{"formula": "CaZn₃C₂O₈", "sg": "P2₁/m", "xc": "r²SCAN", "volumetric mass density [g/cc]": 4.52, "energy above the convex hull of competing phases [meV atom⁻¹]": 203, "atomization energy per atom [eV per atom]": 4.87}
{"formula": "La3InB", "sg": "Pm-3m", "xc": "PBE", "volumetric mass density [g/cc]": 5.93, "energy above the convex hull of competing phases [meV atom⁻¹]": 208, "atomization energy per atom [eV per atom]": 4.42, "DOS at E_F [per eV per atom]": 1.13}
{"formula": "niobium-doped WS₂ with a dopant concentration of 10^20 cm⁻³, grown at 900 °C and anion share 0.7", "xc": "HSE06 defect energies in mass action", "remark": "an upper limit", "common logarithm of the compensating charge per cubic centimetre": 12}
{"formula": "GaSb doped to 10^19.82 cm⁻³ with zinc, grown at 450 °C in 10^−1 bar of hydrogen with the anion chemical potential a fraction 0.7 of the way from the anion-poor to the anion-rich limit, and subsequently annealed at 450 °C", "xc": "VASP (PBEsol)", "log10 of the hole concentration in cm⁻³": 19.82, "common logarithm of the compensating charge per cubic centimetre": 12.95, "chemical-potential supersaturation [eV]": -0.424}
{"formula": "MgBeTe₂", "sg": "I-42d", "xc": "r²SCAN+rVV10", "volumetric mass density [g/cc]": 4.35, "energy above the convex hull of competing phases [meV atom⁻¹]": 37, "atomization energy per atom [eV per atom]": 3.37}
{"formula": "S-bridged dimer HO–Si–S–Si(CH₂)–OH (strain ε = +0.5%)", "xc": "VASP (PBE, initial state)", "O 1s CLS [eV]": 0.22, "Si 2p core-level shift of the left atom [eV]": 1.09, "Si 2p core-level shift of the right atom [eV]": 0.37}
{"formula": "Ge:Ga ([Ga] = 10^19.4 cm⁻³) grown at 900 °C", "xc": "VASP (PBEsol with hybrid band edges)", "remark": "an upper limit", "common logarithm of the compensating charge per cubic centimetre": 12}
{"formula": "indium oxyfluoride", "sg": "Fddd", "xc": "r²SCAN+rVV10", "volumetric mass density [g/cc]": 6.40, "energy above the convex hull of competing phases [meV atom⁻¹]": 74, "atomization energy per atom [eV per atom]": 4.41, "observed": "density = 6.6 g/cm³"}